zinc-blende InP, N replacing P paired with Zn replacing In (NP–ZnIn); HSE06 (remark: shallow levels aren't counted); q (only stable state) -1 e
α-GaN, Be replacing Ga paired with a H interstitial defect (Be$_{\mathrm{Ga}}$–H$_{\mathrm{i}}$); HSE06 (remark: shallow levels aren't counted); q (only stable state) 0 e
diamond cubic Si (space group Fd-3m), Te on Si's site next to interstitial N; HSE06 (remark: shallow levels aren't counted); q (only stable state) 1 e